Computed values

bare Ir(111), surface Ir atom (bonded to H and 9 Ir, and to C of the adsorbate; 0.2 Å above the adsorbate-free surface's top heavy atom) beside the adsorbed product of the step Me* → CH2* + H* (earlier: Me is adsorbed alone), coverage 0.98 per nm²
functional: r2SCAN ΔSCF on r2SCAN+rVV10 geometries
remark: the product may have lower forms
core-level Ir 4f7/2 binding energy (from the Fermi level, calibrated to one measured line): 60.61 eV
core-level Ir 4f7/2 binding-energy shift (relative to the substrate's own line): -0.20 eV
initial-state part of the Ir 4f7/2 shift (relative to the substrate's own line): -0.36 eV
final-state (screening) part of the Ir 4f7/2 shift (relative to the substrate's own line): 0.16 eV